DFT results

HSE predicts that Hg2AlBr2Cl3 (P2_1, #4) has a calculated electronic band gap of 3.4 eV.

r2SCAN+rVV10 predicts that Ba5P3 (R-3m, #166) (spin polarisation off) has a calculated electronic band gap of 0.0 eV.

HSE predicts that Ba4Ce3O9(O2) (P-1, #2) has a calculated electronic band gap of 3.7 eV.

r²SCAN predicts that Cs2SmYS4 (Pmma, #51) (remark: 4f levels left out) has a calculated electronic band gap of 2.6 eV.

DD-r2SCANH with spin-orbit coupling gives CsCdThPSe2 (Cmcm) a calculated electronic band gap of 2.6 eV.

Experiment gives BaTiO3 (P4mm) a band gap of 3.3 eV (n-type). HSE predicts that BaTiO3 (P-1) has a calculated electronic band gap of 5.8 eV.

HSE predicts that Mg2Ti3O8 (P4_332, #212) has a calculated electronic band gap of 5.2 eV.

PBE0 predicts that BaY2SiO3N2 (Fmmm, #69) has a calculated electronic band gap of 3.8 eV.

HSE predicts that NaAgAl2F8 (P2_1/c, #14) has a calculated electronic band gap of 4.7 eV.

HSE predicts that Sc2O2S (P6_3/mmc, #194) has a calculated electronic band gap of 3.2 eV.

HSE gives Ba2Sc2O5 (Pbcm, #57) a calculated electronic band gap of 4.2 eV.

GW (G0W0 from r2SCAN) gives Li4TiO4 (Cmcm) a calculated electronic band gap of 7.9 eV.